Calculated properties

Formula, Space group, Case, Theory, Remark, Result
"(Gd, Ge)-codoped ZrO2 in the antipolar Pbca structure (12.5% and 6.25% cation substitution, respectively, with compensating vacancies at 3.12% of O sites)", -, "σ = 0, single SQS configuration, Zr26Gd4Ge2O62", HSE06 on r²SCAN+rVV10 geometries, not checked against measurements; 4f levels left out, calculated energy gap (counting any defect levels) 5.17 eV
wz-GaN with a cation-site Yb concentration of 4.17%, -, "σ = 0, single SQS configuration, Ga46Yb2N48", HSE06 hybrid DFT, the same calculation in r2SCAN+rVV10 missed its lab check, ε∞ (E ⊥ c) 5.15; high-frequency dielectric constant parallel to the c axis 5.28
the aqueous cleavage of the Si-C bond of Si(OH)3-CH2SiH3 (a cluster model of SiC or SiCO) by water, -, "no further explicit waters, etchant at 1 mol/L, direct path with no adduct", r²SCAN-D4/SMD//B3LYP-D4, this method missed its lab check; the change with temperature is unreliable, "log₁₀(k_TST/s⁻¹) per bond (pure H₂O, 80 °C) -15.7; log₁₀(k_TST/s⁻¹) per bond (pure H₂O, 160 °C) -11.4"
polar dissociation of an isolated IrHF2 molecule to IrHF⁺ and F⁻ by electron impact, -, -, ωB97M-V//ωB97X-D3(BJ), not checked against measurements, thermochemical threshold E_th(0 K) 10.74 eV
OH-terminated amorphous HfO2 (6.7 OH nm⁻²), -, "reaction C4H10O3P* + H* → BuPO3H2 at a full inhibitor layer of butylphosphonic acid (bound by BuPO3H2 + OH* → PC4H10O3* + H2O; 3.3 per nm²), surface cell area 1.19 nm²", transition-state theory on HSE06-D3(BJ)//r²SCAN+rVV10, r2SCAN+rVV10 missed its lab check on layers' densities and losses; an unconfirmed saddle; one patch of a glass that a learned potential made; other bonds change too; with estimated vibrations, "Arrhenius activation energy of the forward reaction at 250 °C 0.77 eV; 250 °C rate constant in the forward direction, as log10(k/s⁻¹) 6.4"
"hydrogen interstitial (H_i) in low-density amorphous InGaZnO4, density 5.24 g/cc", -, site average, HISS, a learned potential made the glass; not checked against measurements; in r2SCAN it would probably ionise first at some sites; a larger cell would probably lower r2SCAN's barrier at some sites, "lowest activation energy for one-step transfer of H from metal to oxygen forming OH, charge -1 1.34 eV"
"AlN(0001) with a mixed termination of 75% Al–NH2 and 25% Al–NH3, after F replaces 6.0 × 10¹⁴ NH2 per cm²", -, "reaction NH2(surface) + 1/2 F2(g) → F(surface) + 1/2 N2(g) + H2(g), 1.00 nm² supercell", r²SCAN+rVV10, not checked against measurements; the polar slab has an unscreened field, "cumulative average reaction energy up to this coverage, starting from zero -3.35 eV"
gas-phase ion-pair formation e⁻ + SiMe2(NH2) → SiMe2⁺ + NH2⁻ + e⁻, -, -, ωB97M-V//ωB97X-D3(BJ), not checked against measurements, thermochemical threshold E_th(0 K) 10.40 eV
the aqueous equilibrium [Fe(H2O)6]³⁺ + C3H4N2 ⇌ [Fe(C3H4N2)(H2O)5]³⁺ + H2O, -, "ligand, in any protonation state: imidazole", ωB97M-V/SMD//B3LYP-D4 with 12 explicit outer waters, this method missed its lab check; the method's mean absolute error on like measurements is 1.8 log units, base-10 logarithm of the binding constant K at 25 °C 3.4; standard Gibbs free energy of reaction at 25 °C -19.4 kJ mol⁻¹
OH-terminated amorphous Ta2O5 (4.7 OH nm⁻²), -, "reaction O-[C4H12NSi]* + Ru(EtCp)2 → O-Ru(EtCp)* + [C4H12NSi]EtCp (Ru(EtCp)2 = bis(ethylcyclopentadienyl)ruthenium) at a full inhibitor layer of bis(dimethylamino)dimethylsilane (bound by SiMe2(NMe2)2 + H* → SiC4H12N* + C2H7N; 3.1 per nm²), less one molecule per cell,, in-plane cell area 1.27 nm², pressure of the gas 10 Pa", transition-state theory on HSE06-D3(BJ)//r²SCAN+rVV10, "not checked against measurements; from a constrained structure, not a true saddle; one patch of a glass that a learned potential made; the slab has a lower form; with estimated vibrations", "log10 of the first-order rate constant for reaction of the adsorbed species, in s⁻¹, at 250 °C -38.0"
gas-phase reaction SnH3(NEt2) → SnH2 + HNEt2, -, -, ωB97M-V//PBE0-D3(BJ) in PySCF, not checked against measurements, enthalpy of reaction at 298 K 58.6 kJ mol⁻¹
*Hf(NH)I → *Hf(NH) + *I on the Hf/N-terminated HfN(100) facet, -, -, harmonic transition-state theory on RPBE//rev-vdW-DF2, "the program warned about an electronic state; close to its periodic image, so may depend on the cell's size", "base-10 logarithm of the forward reaction rate constant in s⁻¹ at 200 °C 3.9; base-10 logarithm of the forward reaction rate constant in s⁻¹ at 300 °C 5.4; base-10 logarithm of the forward reaction rate constant in s⁻¹ at 400 °C 6.5; log10 k_b (s⁻¹ per site, unit coverages) at 300 °C 10.4"
amorphous Al2O3 with a surface OH density of 7.2 nm⁻², -, "I atom (bonded to Hf, and to Al of the surface) of intact adsorbed HfI4, adsorbate coverage of 0.90 per nm²", r²SCAN ΔSCF on r²SCAN+rVV10 geometries, "not checked against measurements; one small patch, and a learned potential made the glass; the surface is metastable, as it has a lower form; a bond of the surface opens", "chemical shift ΔE_b of the iodine 3d5/2 binding energy relative to iodine bonded to hafnium in HfI4 vapour -2.34 eV; I 3d5/2 binding-energy shift excluding final-state relaxation, relative to I bound to Hf in gaseous HfI4 -1.58 eV; final-state relaxation contribution to the I 3d5/2 chemical shift from iodine bonded to hafnium in the free HfI4 molecule -0.76 eV"
gaseous V(NtBu)Br3, -, -, PBE0-D3(BJ), -, V-L bond length (L bound through N) 1.582 Å; V-L bond length (L bound through Br) 2.299 Å; intrinsic atomic orbital (IAO) charge of the central V atom 1.01 e; q(V) of the central atom from Bader analysis 1.81 e
"mixed H/F-terminated Si(100)-(2×1), made from the one-H-per-dimer-atom surface by replacing 5.1 H per nm² with F", -, "reaction H(surface) + HF(g) → F(surface) + H2(g), 1.18 nm² supercell", r²SCAN+rVV10, this method missed its lab check on metals, "cumulative average reaction energy up to this coverage, starting from zero -0.99 eV; interval-averaged reaction energy (coverage from 3.4/nm² to the current coverage) -0.96 eV"
elementary step cyclo[C(CHCH3)CHCHCHCH]* → cyclo[C(CCH3)CHCHCHCH]* + H* on the Al/Ni-terminated NiAl(110) surface, -, -, RPBE//rev-vdW-DF2, -, "apparent activation barrier, referenced to the gas-phase reactant 1.41 eV"
"free-standing Hf0.5Zr0.5O2 slab (parent phase: polar orthorhombic Pca21, orientation: (011), cation layers: 6)", -, "P ∥ c, alt. Hf/Zr planes, F⁻ ads. on (+) face, O swapped for F on (−) face, 1 each per 37 Å²", r²SCAN+rVV10, not checked against measurements, percent change in the distance between cation planes 1 and 2 with respect to the bulk (counting from the positively polarized surface) -22.5 %; percent change in the distance between cation planes 2 and 3 with respect to the bulk (counting from the positively polarized surface) 11.9 %; percent change in the distance between cation planes 3 and 4 with respect to the bulk (counting from the positively polarized surface) -4.1 %; percent change in the distance between cation planes 4 and 5 with respect to the bulk (counting from the positively polarized surface) 6.2 %; percent change in the distance between cation planes 5 and 6 with respect to the bulk (counting from the positively polarized surface) -10.6 %
clean (0001) facet of Ru, -, "reaction C4H10O3P* + H2O → BuPO3H2 + OH* at a full inhibitor layer of butylphosphonic acid (bound by BuPO3H2 → PC4H10O3* + ½ H2; 5.7 per nm²), in-plane cell area 1.57 nm², pressure of the gas 10 Pa", transition-state theory on rev-vdW-DF2//r²SCAN+rVV10, r2SCAN+rVV10 missed its lab check on layers' densities and losses; a higher saddle may lie on the way; a lower path may exist; includes a rearrangement of the surface; other bonds change too, "log10 of net reaction events per site per second at 150 °C, disregarding competing reactions -14.2; log10 of net reaction events per site per second at 250 °C, disregarding competing reactions -11.5; log10 of net reaction events per site per second at 350 °C, disregarding competing reactions -9.6; log10 of net reaction events per site per second at 450 °C, disregarding competing reactions -8.2"
H/4H-SiC(0001) (one H on every first-layer Si), -, "reaction Si-H* + MoOCl4 → Si-(MoOCl4·H)*, surface cell area 0.98 nm²", optB88-vdW//r²SCAN+rVV10, r2SCAN+rVV10 missed its lab check on barriers; an electron probably moves on adsorption; on the hexagonally stacked one of this polytype's two terraces, surface reaction barrier starting from the adsorbed state 1.60 eV
"Si-doped InP (F-43m, 7.3×10²⁰ cm⁻³, 3.7% of In sites substituted)", -, "ordered neutral dopants, r2SCAN+rVV10 lattice parameters of the pristine host, spin-orbit coupling neglected", r2SCAN meta-GGA, not checked against measurements, "change in energy on doping of the lowest level arising from the conduction band edge splitting -0.201 eV; spectral weight of the lowest CBM-derived level 81 %; dopant-induced shift of the second-lowest CBM sublevel 0.475 eV; spectral weight (split conduction band edge, 2nd-lowest level) 17 %"
wz-GaN with a cation-site Yb concentration of 25%, -, "σ = 0, single SQS configuration, Ga36Yb12N48", r²SCAN+rVV10, not checked against measurements, longitudinal acoustic velocity along c (open circuit) 6.18 km s⁻¹
zincblende GeSi, -, "point defect Cr_Si, ordered configuration, charge state 0, spin S = 2/2, n_def = 1 × 10²⁰ cm⁻³", HSE06 (partly with r²SCAN force constants) + T-matrix and Boltzmann transport, "the same calculation in r2SCAN missed its lab check; leaves out scattering by the defect's spin or reorientation; from a small supercell, whose images affect the defect strongly; the real, disordered material conducts heat much less well", mean phonon scattering rate at 0.5 THz due solely to defect-induced IFC changes 0.032 ns⁻¹; mean phonon scattering rate at 1 THz due solely to defect-induced IFC changes 0.59 ns⁻¹; mean phonon scattering rate at 1.5 THz due solely to defect-induced IFC changes 4.3 ns⁻¹; mean phonon scattering rate at 2 THz due solely to defect-induced IFC changes 70 ns⁻¹; mean phonon scattering rate at 3 THz due solely to defect-induced IFC changes 98 ns⁻¹; mean phonon scattering rate at 4 THz due solely to defect-induced IFC changes 74 ns⁻¹
otherwise clean Ge(001)-2×1 under −3.0% in-plane strain, -, "reaction H* + H* → H2(g) (recombinative desorption) at neighbouring atoms of two dimers in one row (Ge-H and Ge-H), 2.41 nm² supercell", r²SCAN+rVV10, "not checked against measurements; a state with two lone dangling bonds may have a lower, spin-polarized form; includes a rearrangement after desorption", E_des of the gaseous product -0.21 eV
polar dissociation of an isolated TiOF molecule to TiF⁺ and O⁻ by electron impact, -, -, CCSD(T)//ωB97X-D3(BJ), not checked against measurements; some of this molecule's thresholds have a large triples correction, thermochemical threshold E_th(0 K) 12.56 eV
the aqueous cleavage of the Ti-O bond of Ti(OH)2F-OTi(OH)3 (a cluster model of TiO2) by F⁻, -, "3 further explicit waters, etchant at 1 mol/L, a path on which the metal first binds the new group", LC-ωPBE-D3(BJ)/SMD//B3LYP-D4, "this method missed its lab check; includes the metal's uptake of water; the metal may hold too few waters; forms with a further bridge, which can be much lower, were left out", free energy of the product complex with respect to the isolated reactants at 25 °C 5.1 kJ mol⁻¹
Co, #194, "[1-100]-oriented open step edge on the (0001) face, vicinal (1 1 -2 10), 6.1 Å terraces, step height 1 ML, no reconstruction, avg. of 2 alternating steps", DFT (PBEsol), -, reduction in step energy per period due to relaxation 81 meV; number of extra broken bonds per step period relative to the terraces (2.92 Å cutoff) 4; step-edge repeat length 4.25 Å; step height 1.98 Å
the aqueous oxidation of the Ge-Sn bond of Ge(OH)3-SnH3 (a cluster model of GeSn) by HO2⁻, -, "3 further explicit waters, etchant at 1 mol/L, multistep oxidation", ωB97M-V/SMD//B3LYP-D4, this method missed its lab check, "relative Gibbs energy of the pre-reactive complex (25 °C, separated reactants as zero) 8.2 kJ mol⁻¹; free energy of the Ge–O bond-forming transition state TS1 relative to the isolated reactants at 25 °C 17.6 kJ mol⁻¹; relative Gibbs energy of the intermediate adduct (25 °C, separated reactants taken as zero) 6.1 kJ mol⁻¹; Gibbs energy of the second transition state relative to the separated reactants (Sn-O forms, Ge-Sn breaks, O-O breaks and 2 H transfers, 25 °C) 58.8 kJ/mol; free energy of the product complex with respect to the isolated reactants at 25 °C -349.3 kJ mol⁻¹"
gaseous MgH(vinyl)⁺, -, "doublet, cation of: hydrido(vinyl)magnesium", ωB97X-D3(BJ), -, Mg–H interatomic distance (central atom to ligand) 1.657 Å; Mg–C interatomic distance (central atom to ligand) 2.260 Å; C–Mg–H interatomic angle 178 °
α-quartz SiO2, P3221, "interstitial Ag, charge 0, spin 1/2, about C2 symmetry, nucleus: Si with 4 O at 1.63 to 1.71 Å and 1 Ag at 2.46 Å, 2.46 Å from the atom with the most spin", PBEsol on HSE06 geometries, this charge is never the stable one, integrated spin magnetization in the atom's Voronoi volume 0.141 electrons
reaction of ZnCl2 with HCOOH to form Zn(HCOO)Cl and HCl in the gas phase, -, -, PW6B95-D3(BJ)//ωB97X-D3(BJ), the same calculation in ωB97M-V missed its lab check on activation energies; the saddle lies below the separated products, singlet TS enthalpy relative to isolated reactants (T = 298 K) 9.6 kJ mol⁻¹
bare W(110), -, "MoCl5 adsorbed on a full inhibitor layer of iodoethane (bound by EtI → C2H4* + I* + ½ H2; 2.7 per nm²), 1.48 nm² cell", r²SCAN+rVV10, "not checked against measurements; it binds more strongly between the inhibitors; the adsorbed precursor is ionized, so this holds only at about one per cell", "molecular adsorption energy, E(surface + molecule) − E(surface) − E(molecule) -1.76 eV"
C interstitial at SiO2/4H-SiC interfaces on the two polar faces, -, "1.0 Å into the amorphous SiO2 from interface 1, the Si face, (0001), of 4H-SiC against SiO2, bonded to 1 H + 1 O + 1 Si at charge +2, bonded to 1 O + 3 Si at charge -2", HSE06 hybrid DFT, one site in one model; the defect moves or rebonds away from this site; this method missed its lab check, C-13 A_iso for the atom with the most unpaired spin in the +1 charge state 68.8 MHz